With hybrid DFT (HSE06), we obtain for As3GaIn3Sb (Pmm2, no. 25) a lowest zone-center optical phonon frequency (negative if imaginary) of 44.48 cm^-1.
Calculations on Al2Pt3Sr (P6/mmm, no. 191) with PET-MAD-S 1.6 (machine-learned potential) yield a lowest zone-center optical phonon frequency (negative if imaginary) of 67.59 cm^-1.
With r²SCAN+D3(BJ), we obtain for Ca2O6SbY (R3, no. 146) a lowest zone-center optical phonon frequency (negative if imaginary) of 159.9 cm^-1, an average high-frequency dielectric constant of 3.641, a long-wavelength index of refraction (isotropic average) of 1.908 and a signed birefringence (nε − nω) of -0.028.
Calculations on PtTa5 (C2/m, no. 12) ((100) plane strained biaxially by -0.75%) with SevenNet-0 (machine-learned potential) yield a lowest zone-center optical phonon frequency (negative if imaginary) of 47.90 cm^-1.
Calculations on Hg2SeTe3Zn2 (P3m1, no. 156) with DFT (LDA) yield a lowest zone-center optical phonon frequency (negative if imaginary) of 20.95 cm^-1.
Calculations on GeMg2Se4 (Fd-3m, no. 227) (under 1.5 GPa pressure) with PET-MAD-S 1.6 (machine-learned potential) yield a lowest zone-center optical phonon frequency (negative if imaginary) of 65.06 cm^-1.
With DFT-PBEsol, we obtain for A15 V3Ge (Pm-3n) (-1.5% uniaxial strain along [001], other dimensions held) a lowest zone-center optical phonon frequency (negative if imaginary) of 116.5 cm^-1.
With DFT (r2SCAN), we obtain for Hf3Sn (P63/mmc) a lowest zone-center optical phonon frequency (negative if imaginary) of 49.76 cm^-1.
Calculations on HfO4ScTi2 (P2/m, no. 10) with DFT-PBEsol yield a lowest zone-center optical phonon frequency (negative if imaginary) of -287.3 cm^-1.
With DFT-PBEsol, we obtain for Ag2AlCu (P4mm, no. 99) a lowest zone-center optical phonon frequency (negative if imaginary) of 106.2 cm^-1, a phonon resistivity ρph perpendicular to c at T = 300 K of 5.292 μΩ-cm, a c-axis ρe-ph at 300 K of 6.100 μΩ-cm, a λep of 0.273 and an electron mean free path λ (300 K) of 17.97 nm.
Calculations on CSi4 (I-4m2, no. 119) with PET-OMat-S (machine-learned potential) yield a lowest zone-center optical phonon frequency (negative if imaginary) of 113.8 cm^-1.
Calculations on AlGa3N2P2 (Cmm2, no. 35) with DFT-PBEsol (remark: doubtful: differences from other cells or methods may come from unequal k-meshes, smearings or other settings) yield a lowest zone-center optical phonon frequency (negative if imaginary) of 120.8 cm^-1.
Calculations on Cu2O4ScY (P-3m1, no. 164) with PET-OMat-S (machine-learned potential) yield a lowest zone-center optical phonon frequency (negative if imaginary) of 57.88 cm^-1.
With DFT-PBEsol, we obtain for BNbO4 (F-43m, no. 216) ((001) plane strained biaxially by +1%) a lowest zone-center optical phonon frequency (negative if imaginary) of 54.87 cm^-1, an average high-frequency dielectric constant of 2.836, a long-wavelength index of refraction (isotropic average) of 1.684 and a signed birefringence (nε − nω) of -0.018.
With DFT-PBEsol, we obtain for NiPtRuTa (Pmmm, no. 47) a lowest zone-center optical phonon frequency (negative if imaginary) of 107.0 cm^-1, a λep of 0.269 and an electron mean free path λ (300 K) of 7.494 nm.
With PET-OMAD-S (machine-learned potential), we obtain for BCuTi (Cmcm, no. 63) a lowest zone-center optical phonon frequency (negative if imaginary) of 173.6 cm^-1.
With DFT (r2SCAN), we obtain for Li2MgSe4Sn (I-4, no. 82) a lowest zone-center optical phonon frequency (negative if imaginary) of 70.27 cm^-1, an average high-frequency dielectric constant of 4.847, a long-wavelength index of refraction (isotropic average) of 2.202 and a signed birefringence (nε − nω) of 0.068.
With PET-MAD-S 1.6 (machine-learned potential), we obtain for As3B7P2Sb2 (R3m, no. 160) ((11-20) plane strained biaxially by +2.4%) a lowest zone-center optical phonon frequency (negative if imaginary) of 62.97 cm^-1.
Calculations on Ge3NbSiTi (C2, no. 5) with PET-OMAD-S (machine-learned potential) yield a lowest zone-center optical phonon frequency (negative if imaginary) of 121.4 cm^-1.
With HISS, we obtain for NbPtZn (P-6m2) a lowest zone-center optical phonon frequency (negative if imaginary) of 82.02 cm^-1.
With PET-OMat-S (machine-learned potential), we obtain for In2AlGaB2As6 (P1) a lowest zone-center optical phonon frequency (negative if imaginary) of 58.96 cm^-1.
Calculations on Hg2Li2PSb (R3m, no. 160) (at the lattice parameters of Li2Cd2PSb) with DFT (r2SCAN) yield a lowest zone-center optical phonon frequency (negative if imaginary) of 26.81 cm^-1.
Calculations on Al4BSb5 (R3m, no. 160) with PET-OMAD-S (machine-learned potential) yield a lowest zone-center optical phonon frequency (negative if imaginary) of 35.30 cm^-1.
Calculations on In3NAs2 (P3m1) with PET-OMat-S (machine-learned potential) yield a lowest zone-center optical phonon frequency (negative if imaginary) of 33.88 cm^-1.